Computed values

1. rhombohedral LaAlO3 in R-3c, vacancy of Al next to a vacancy of O: HSE06 (remark: the host may rearrange around v_Al–v_O(+1); a level of v_Al–v_O may be missing) metastable (+1/0) CTL above the VBM 1.27 eV, metastable (+1/0) CTL below the CBM 4.19 eV
2. theta-Al₂O₃, Al-site Hf paired with an O vacancy (HfAl–VO): r2SCAN (remark: Hf_Al–v_O(+3) is lower with its parts further apart; Hf_Al–v_O(+2) is lower with its parts further apart) metastable (+3/+2) CTL above the VBM 2.02 eV
3. monoclinic Ga₂O₃, Ga-site Zr paired with an O vacancy (ZrGa–VO): r2SCAN (remark: Zr_Ga–v_O(+2) is lower with its parts further apart) metastable (+2/+1) CTL above the VBM 0.97 eV
4. α-quartz GeO₂ in P3₁21, Ge-site P paired with the H interstitial (P_Ge–Hᵢ): r2SCAN metastable (+2/+1) CTL above the VBM 3.34 eV
5. baddeleyite-type HfO₂, H interstitial paired with an O interstitial (Hᵢ–Oᵢ): HSE06 metastable (0/-1) CTL above the VBM 1.61 eV, metastable (0/-1) CTL below the CBM 4.11 eV, metastable (-2/-3) CTL above the VBM 3.44 eV, metastable (-2/-3) CTL below the CBM 2.28 eV
6. monoclinic ZrO₂ in P2₁/c, O-site Cl paired with Zr-site Sr (ClO–SrZr): r2SCAN metastable (0/-1) CTL above the VBM 0.18 eV
7. alpha-quartz SiO2 in P3221, F on O's site next to N on O's site: HSE06 (remark: F_O–N_O(0) is lower with its parts further apart; F_O–N_O(-1) is lower with its parts further apart) metastable (0/-1) CTL above the VBM 7.20 eV, metastable (0/-1) CTL below the CBM 0.61 eV
8. ZrSiO4 in I41/amd, F on O's site next to F on O's site: r2SCAN (remark: F_O–F_O(0) is lower with its parts further apart; the host may rearrange around F_O–F_O(0)) metastable (+1/0) CTL above the VBM 3.71 eV
9. C in Fd-3m, As on C's site next to As on C's site: r2SCAN (remark: As_C–As_C(0) is lower with its parts further apart; As_C–As_C(-1) is lower with its parts further apart) metastable (0/-1) CTL above the VBM 4.43 eV